At the r²SCAN+rVV10 level, Cu$_2$CdSnTe$_3$S in #8 shows a theoretical smallest direct gap including spin–orbit coupling (SOC) of 0.15 eV. At the HSE06 with spin–orbit coupling level, n-type conduction in calcium magnesium arsenide Ca$_2$MgAs$_2$ in #36 shows a (S²σ/τ)_max at T = 300 K subject to abs(S) ≥ 100 μV/K of 4.1 ×10¹⁰ W/(m K² s), a (S²σ/τ)_max at T = 600 K subject to abs(S) ≥ 100 μV/K of 11 ×10¹⁰ W/(m K² s) and a (S²σ/τ)_max at T = 900 K subject to abs(S) ≥ 100 μV/K of 26 ×10¹⁰ W/(m K² s). According to r²SCAN, Hf2S in P-3m1 has a Drude plasma frequency in the a direction of 3.0 eV and a c-axis plasma frequency of 4.3 eV. At the HSE06 with spin–orbit coupling level, n-type conduction in hafnium pentatelluride in #63 shows a Seebeck coefficient at 900 K and a carrier concentration of 1e+18 cm⁻³ of -68 μV/K, a Seebeck coefficient at 900 K and a carrier concentration of 1e+19 cm⁻³ of -93 μV/K, a Seebeck coefficient at 900 K and a carrier concentration of 1e+20 cm⁻³ of -212 μV/K and a Seebeck coefficient at 900 K and a carrier concentration of 1e+21 cm⁻³ of -114 μV/K. According to r²SCAN, the strontium zinc oxide Sr$_2$ZnO$_3$ in #62 (absolute temperature 600 K) has a median mean free path of heat carriers of 11 nm, a median group velocity v$_g$ of the heat carriers of 2.7 km/s and a median phonon lifetime (heat-carrying modes) of 3.9 ps. According to r²SCAN, Ag$_2$InBS$_4$ in #82 (absolute temperature 300 K) has a lattice thermal conductivity along the a axis within a single 100 nm grain of 0.66 W/(m·K), a lattice thermal conductivity along the b axis within a single 100 nm grain of 0.66 W/(m·K) and a c-axis κ$_{ph}$ within one 100 nm crystallite of 0.46 W/(m·K). At the r²SCAN level, the lanthanum titanium oxide La$_4$Ti$_3$O$_{12}$ in #148 (absolute temperature 300 K) shows a κ$_{lat}$ of 2.8 W/(m·K), a lattice thermal conductivity κ$_l$ in the absence of isotopic disorder of 2.8 W/(m·K), a polycrystalline lattice thermal conductivity (100 nm grain size) of 2.3 W/(m·K), a lattice heat diffusivity of 1.0 mm²/s, a heat capacity at constant volume (C$_v$) of 2.68 MJ/(m³ K) and a heat-capacity-weighted anharmonic linewidth-to-frequency ratio in percent of 3.3. At the r²SCAN level, LiBeBO$_3$ in #2 shows a ΔE$_f$ of -2.69 eV atom⁻¹.